At the LAK on r2SCAN geometries level, an O atom (bonded to 2 Ga and 1 Zn; to 2 Ga and 2 Zn without the defect; 3.24 Å from the defect) at interstitial H (charge -1; as a hydroxyl; nearest metals Zn at 2.7 Å, In at 2.7 Å, In at 3.1 Å, Zn at 3.2 Å and Ga at 3.3 Å) in amorphous phase of In-Ga-Zn-O with 1:4:1 cation stoichiometry (remark: such values missed their lab check; a learned potential made the glass; metals trap two of the electrons, and in HSE06 such forms are almost never as stable as charge +1; the sign means little, as η is near 1) shows a ¹⁷O QCC (C_Q) of 4.63 MHz.
According to r2SCAN, an O vacancy near the interface of orthorhombic Hf0.5Zr0.5O2(100) on amorphous Al2O3 (5.1 Å into the amorphous Al2O3 from interface 2, at a site bonded to 3 Al, Fermi level at the VBM of orthorhombic Hf0.5Zr0.5O2, against O2 molecules) (remark: one site in one model; a lower structure may be missing; not checked against measurements) has a formation energy, charge state +2 of 1.83 eV.
At the r2SCAN+rVV10 level, the band of the symmetric C-H stretch of CH3 bonded to In (2 modes per cell) at the reacting site after the step InMe3 → InMe2* + Me* on bare (111)-oriented Rh (computational cell 1.0 nm² in area) (remark: not checked against measurements; the product may have lower forms) shows an IR intensity per cell with the field normal to the surface of 11 km/mol.
At the rev-vdW-DF2 level, HCO adsorbed on Mo(321) precovered with 2.4 (Cp) per nm² (1.67 nm² cell) (remark: the layer rearranges into a lower form than its reference) shows a minimum adsorbate–surface C–Mo distance of 2.09 Å, a minimum adsorbate–surface O–Mo distance of 2.11 Å, a d(C–H) in the adsorbate of 1.11 Å and a d(C–O) in the adsorbate of 1.42 Å.
According to PBEsol on rescaled r2SCAN geometries, decohesion between adjacent (10-11) planes in Bi (space group R-3m) (A7, step-wise cleavage, lateral cell edges 9.06 and 9.80 Å at 62° to each other) (remark: not checked against measurements; may depend on the slab's thickness) has a work of cleavage into two relaxed surfaces with the energetically most favourable structure found at the r2SCAN level of 1.095 J/m^2.
At the HSE06 on r2SCAN geometries level, the recoil ejection of F from the surface of fluorine-modified reconstructed m-HfO2(001), with O replaced by 2 F (8.5 per 100 Å²) (F bonded to 3 Hf atoms of the slab and 2.54 Å lower than the highest atom, initial velocity along the outward normal, 1.06 nm² supercell, T = 0 K) (remark: not checked against measurements) shows a ΔE for removal of neutral F to infinity (all atoms frozen) of 7.17 eV.
At the HSE06 on r2SCAN geometries level, an O atom (bonded to 1 In and 2 Ga at 1.86 to 2.15 Å) in a-InGaZnO4 cooled at a rate of 3 × 10¹² K/s (undefected host, quenched structure no. 6) (remark: such values missed their lab check; a learned potential made the glass) shows a ¹⁷O QCC (C_Q) of 4.17 MHz.
At the PBEsol ΔSCF on HSE06 geometries level, an Al atom (bonded to 1 H at 1.73 Å and 4 N at 1.93 to 1.99 Å; bonded to the added H; 4.2 Å into the Al0.25Ga0.75N from the interface at the N face (000-1) of Al0.25Ga0.75N) at interstitial H (charge -1; 4.8 Å into the Al0.25Ga0.75N from the interface at the N face (000-1) of Al0.25Ga0.75N) in a stack of Al2O3/Al0.25Ga0.75N(0001) (remark: atoms' shifts narrowly missed their lab check; one small model of the interface; the glass has partly ordered; the frozen core made Al's shifts 12% off in test molecules) shows a change in the same atom's Al 2p binding energy on introducing the defect of -0.65 eV, a ΔEB^initial(Al 2p) vs. the same atom without the defect of -0.55 eV and an Al 2p chemical shift due to final-state effects, relative to the same atom in the defect-free system of -0.10 eV.
At the harmonic transition-state theory on rev-vdW-DF2 level, the reaction Mo((CH3)3CN)2(N(CH3)2)* → Mo((CH3)3CN)(N(CH3)2)* + (CH3)3CN* on Si-terminated Mo5Si3(110) (remark: this method missed its lab check on barriers; a ligand is bound by another atom than usual) shows a log10 of the reverse rate constant in s⁻¹ at 300 °C, per site at unit coverages of -2.0.
According to rev-vdW-DF2, adsorbed CH3N(CH3)CH2CH2NCH3 on Al-terminated Ni2Al3(10-11) has a Bader charge on the adsorbate (net) of -1.03 e, a work-function difference between the surface with and without the adsorbate, one adsorbate per 1.21 nm² of -1.06 eV and an ω_max of the adsorbate (harmonic) of 3029 cm⁻¹.
According to r2SCAN, the Cu-Si pair (Cu_Ga–Si_As) in zinc-blende GaAs (space group F-43m) (most stable geometry for each charge state) (remark: the pair may not be bound) has a defect relaxation volume in charge state -3 at EF = E_VBM of -2.4 Å3, an Ω_rel for q = -3 with EF at the conduction-band minimum of -55.6 Å3, a formation energy shift per percent of tensile biaxial (001) strain, q = -3, at EF = EV of 12 meV/%, a minimum ∂E_form/∂ε over orientations, uniaxial tension along [110] with lateral relaxation, charge state -3, Fermi level at Ev of 5 meV/% and a max ∂E_form/∂ε for [110] uniaxial stress, tension positive, maximum taken over orientations, charge state q = -3, εF = VBM of 7 meV/%.
According to HSE06 on r2SCAN geometries, the O atom (of those within 4 Å) whose 1s level changes most at an O vacancy (charge +2) in amorphous In-Zn-O with In:Zn = 1:2 (remark: such values missed their lab check; a learned potential made the glass; some sites aren't minima in HSE06; some sites include a lasting rearrangement of the glass) has a ¹⁷O C_Q magnitude (mean of the 10 sites with 1 In and 3 Zn neighbors) of 2.96 MHz and a size of the quadrupole coupling C_Q of ¹⁷O, mean over the 5 sites where it's bonded to 4 Zn of 3.02 MHz.
According to r2SCAN+rVV10, the reaction Si-OH + H2S → Si-SH + H2O of one molecule with one Si-OH bond in Si36O75H6 model of amorphous SiO2 with a 1:6 OH-to-Si ratio (at one 1.62 Å bond picked for a low product, with the attacked Si bonded to 4 O, and the leaving O to 1 H and 1 Si at an angle of 118° to the bond, at the transition state) (remark: the glass is a bond-switching model) has a QTAIM charge of the attacked Si center of 3.15 e, a Bader effective charge of the departing O atom of -1.42 e, a Bader charge of the sulfur from the molecule of -0.56 e and a q_Bader(transferred H) of 0.57 e.
According to HSE06, the As-F pair (As_Ge–F_O) in rutile GeO2 (charge +1, spin 1/2, about Cs symmetry, nucleus: Ge with 6 O at 1.84 to 1.93 Å, 2.84 Å from the atom with the most spin) (remark: this charge is never the stable one; the isotropic part lacks core polarization) has a ⁷³Ge hyperfine principal value A1 (ordered by increasing magnitude) of -14.4 MHz, a principal HFCC A(⁷³Ge), intermediate in magnitude of -14.5 MHz and a ⁷³Ge principal hyperfine coupling constant (largest in magnitude) of -14.8 MHz.
At the r2SCAN+rVV10 level, the etch step (*O)3SiF + HCl(g) → (*O)2SiClF + *OH (HCl breaking the Si-O back bond) on α-SiO2 (quartz) (10-10) with 7.6 vicinal Si–OH per nm² (simulation box with 1.31 nm² in-plane area) (remark: charges from the smooth valence density) shows a Bader charge of the reacting O atom at the transition state of -1.54 e, a Bader charge of the reacting Si atom at the transition state of 3.22 e, a Bader charge of the reacting Cl atom at the transition state of -0.69 e and a Bader charge of the reacting H atom at the transition state of 0.66 e.
According to r2SCAN, O vacancy with 2 added F atoms near the monoclinic HfO2(001)/amorphous SiO2 interface (depth in a-SiO2 = 2.0 Å, relative to interface 1) (remark: one site in one model; not checked against measurements) has a binding energy (positive if bound) relative to 2 free F atoms (Fermi level at the VBM of monoclinic HfO2) of 5.52 eV and a binding energy (positive if bound) relative to 2 free F atoms (Fermi level at mid-gap of monoclinic HfO2) of 10.10 eV.